At the PBEsol on r²SCAN geometries level, an Pd atom inserted into amorphous W2N (starting positions at the largest voids, after relaxation, mean over sites) (remark: the same calculation in r2SCAN missed its lab check; a learned potential made the glass; single hops understate the barrier to diffusion) shows a barrier of the easiest single hop of 1.92 eV and a solution energy at the easiest hop's saddle (against bulk Pd) of 2.03 eV. According to rev-vdW-DF2, CH3N(CH2)CH3(ads) → CH3N(CH)CH3(ads) + H(ads) on the Co(0001) surface (remark: this method missed its lab check) has an activation barrier from the adsorbed reactant of 0.54 eV. At the r²SCAN level, the Cu_Al + O_i defect complex in cubic Al [#225] (108-atom host supercell, defects separated by 2.17 Å, no host atom adjacent to both, 3 aluminum atoms next to the oxygen) (remark: not checked against measurements) shows a binding energy (positive if they attract) of -0.288 eV. At the r²SCAN + T-matrix and Boltzmann transport level, an interstitial Li atom (Li_i) in 4H-SiC [#186] (4H structure, charge state +1, defect density 1e20 cm^-3, orientationally averaged, electron-phonon scattering not included) (remark: this method missed its lab check on dopants that give free carriers; the defect's scattering is probably a little low) shows a lattice thermal conductivity at 200 K of 717 W/(m K), a lattice thermal conductivity at 400 K of 232 W/(m K) and a lattice thermal conductivity at 600 K of 139 W/(m K). According to optB88-vdW//rev-vdW-DF2, CH3C(C)C(C)CH3* → 2 CH3CC* on the Ru/Si-terminated (110) surface of CsCl-type RuSi (remark: not checked against measurements) has a reaction energy (each species adsorbed separately) of 0.97 eV. At the rev-vdW-DF2 level, adsorbed SiF2I2 on Si-terminated CoSi2(111) shows a zero-point energy change on adsorption of 0.02 eV, a net Bader charge on the adsorbate of -0.01 e, a work function change on adsorption (one adsorbate per 1.12 nm²) of 0.01 eV and a highest harmonic wavenumber of the adsorbate of 912 cm-1. According to HSE06 on r²SCAN geometries, an O atom (bonded to 3 Ga; 2.56 Å from the defect) at an O vacancy (charge 0; the missing O was bonded to 1 In and 2 Ga; nearest metals Ga at 1.5 Å, Ga at 1.6 Å, In at 2.3 Å, Zn at 3.1 Å and Ga at 3.4 Å) in amorphous indium gallium zinc oxide with an atomic ratio of In:Ga:Zn = 1:1:2 (remark: such values missed their lab check; a learned potential made the glass) has a quadrupole coupling C_Q of ¹⁷O of 6.19 MHz. At the a collision-limit estimate on ωB97M-V//PBE0-D3(BJ) level, the gas-phase reaction LaCp2(SMe) → LaCp2 + SMe (remark: not checked against measurements) shows a log10 of an upper bound on the high-pressure rate constant in s⁻¹ (200 °C) of -23.6, a log10 of an upper bound on the high-pressure rate constant in s⁻¹ (300 °C) of -16.4 and a log10 of an upper bound on the high-pressure rate constant in s⁻¹ (400 °C) of -11.3. At the RPBE//rev-vdW-DF2 level, HF adsorbed on the Si-terminated (10-11) surface of hexagonal MoSi2 (remark: the same calculation in rev-vdW-DF2 missed its lab check on binding energies) shows a harmonic free energy of adsorption at 10 Pa (200 °C) of 0.85 eV, a harmonic free energy of adsorption at 10 Pa (300 °C) of 1.04 eV and a harmonic free energy of adsorption at 10 Pa (400 °C) of 1.22 eV. At the CCSD(T)//ωB97X-D3(BJ) level, the gas-phase dissociative ionization e⁻ + SrCp → Sr⁺ + Cp + 2 e⁻ (remark: not checked against measurements) shows a thermochemical threshold energy at 0 K of 8.66 eV. At the r²SCAN level, an O vacancy (charge +1; the missing O was bonded to 2 In and 1 Zn; nearest metals Zn at 1.7 Å, In at 2.1 Å, In at 2.1 Å, Zn at 2.9 Å and Zn at 3.2 Å) in amorphous In-Zn-O with In:Zn = 1:2 (remark: not checked against measurements; a learned potential made the glass; this form is never the stable one in HSE06) shows a standard deviation of the whole ESR pattern from In, Ga and H hyperfine splittings of 69.7 mT, a standard deviation of the whole ESR pattern from In, Ga and H hyperfine splittings (without the nucleus that adds most) of 13.0 mT and a participation ratio of the spin (as a share of a cell of about 160 atoms) of 0.095. According to transition-state theory on HSE06-D3(BJ)//r²SCAN+rVV10, the reaction O-H* + PCl3 → O-PCl2* + HCl on methylated amorphous SiO2 with 2.8 Si-CH3/nm² and 1.4 OH/nm² (model of SiOCH) (10 Pa gas pressure, 1.45 nm² cell) (remark: r2SCAN+rVV10 missed its lab check on sticking probabilities; one patch of a glass that a learned potential made; the slab may have a lower form) has a Arrhenius activation energy of the reaction from the adsorbed state (250 °C) of 1.55 eV, a log10 of the rate constant of the reaction from the adsorbed state in s⁻¹ (250 °C) of -3.3, a log10 of the reverse rate constant in s⁻¹ (250 °C) of -4.6 and a log10 of the reaction probability per collision (250 °C) of -14.2. According to rev-vdW-DF2, the splitting of surface-bound SiCl2I2 into surface-bound SiCl2I and one iodine adatom on the silicon/titanium-terminated (131) face of C54 TiSi2 (a-axis shortest, c-axis longest) (remark: this method missed its lab check; it probably has a faster way to split) has an energy of the transition state relative to the gas-phase reactant of -2.65 eV. At the r²SCAN-D4//ωB97X-D3(BJ) level, the process ZrO(OH)2(g) + e⁻ → Zr(OH)2(g) + O⁺(g) + 2e⁻ (remark: not checked against measurements; a ground state's spin is unsure) shows a thermochemical threshold energy at 0 K of 21.19 eV. At the scalar-relativistic ωB97M-V level, the Ni + Hg system (two neutral atoms in free space) (CM-frame energies, classical scattering off the repulsive wall of the lowest electronic state found) (remark: not checked against measurements) shows a momentum-transfer cross section (at 100 eV) of 4.63 Å², a momentum-transfer cross section (at 300 eV) of 2.94 Å², a momentum-transfer cross section (at 1000 eV) of 1.65 Å² and a momentum-transfer cross section (at 3000 eV) of 0.926 Å². At the CCSD(T)//ωB97X-D3(BJ) level, the polar dissociation of an isolated HfH2Cl molecule to HfHCl⁺ and H⁻ by electron impact (remark: not checked against measurements) shows a thermochemical threshold energy at 0 K of 9.64 eV.